First-principles data

Task: estimate the DFT-PBEsol result for CsIF6 (R-3) (+1% biaxial strain in the (10-10) plane).
Answer: strain energy 0.242 meV per atom and average in-plane stress (tensile positive) 0.203 GPa

Q: What does PET-OMat-S (machine-learned potential) give for TaCoRh (C2/m) (-1.5% biaxial strain in the (001) plane)?
A: The strain energy is 8.436 meV per atom and the average in-plane stress (tensile positive) is -6.472 GPa.

Q: What does DFT-r2SCAN give for cubic Hf1 K2 O6 Te1 (Fm3̄m) (ε_[001] = +1.2%, uniaxial)?
A: The strain energy is 2.018 meV per atom and the tension-positive uniaxial stress is 4.115 GPa.

Task: estimate the PET-OMat-S+D3(BJ) (machine-learned potential) result for Zr3SSe5 (P3m1) (+1% biaxial strain in the (0001) plane).
Answer: strain energy 1.915 meV per atom and average in-plane stress (tensile positive) 1.244 GPa